DFT-LDA run on Ge2AsP, sheet finished: E_vac − E_CBM = 4.22 eV
DFT-LDA run on Sn₂GeSi₅ in R3m, P-for-Si substitution (P_{Si}) (site 5 of 5), 1 of 20 replaced finished: substitution energy = 0.30 eV
DFT (PBEsol) run on HfTi3N2 in Amm2, (010) surface, 7.0 Å film finished: surface energy = 2.42 J/m^2
DFT (PBEsol) run on CdZnS₂ in P3m1, (11-20) surface, d_slab = 7.9 Å finished: ⟨dNN⟩ = 2.328 angstrom, slab thickness between the outermost nuclei = 6.550 angstrom, minimum interatomic distance = 2.243 angstrom
BLYP run on VTiO₄ in Cmmm finished: DOS within ~0.4 eV of EF = 0.442 states/eV per atom, spin polarization near the Fermi level = 96.10 %, largest single-site spin moment (m_max) = 0.971 μ_B
DFT-LDA run on WMoSi₄, film, in (100) orientation,, approximately 8 Å in thickness, {001}-oriented with respect to the parent tetragonal axes finished: E_vac − EF = 4.54 eV
RPBE run on NiCu₂, film, in (111) orientation,, ~13 Å thick, outermost Cu replaced by V finished: DOS within ~0.2 eV of EF = 0.720 states/eV per atom, spin polarization near the Fermi level = 44.44 %, largest single-site spin moment (m_max) = 2.178 μ_B
AM05 run on YScN₂ in P4/mmm, (110) surface, d_slab = 7.0 Å (remark: doubtful: the gap is so narrow that the bands may be crossed or inverted) finished: calculated band gap = 0.03 eV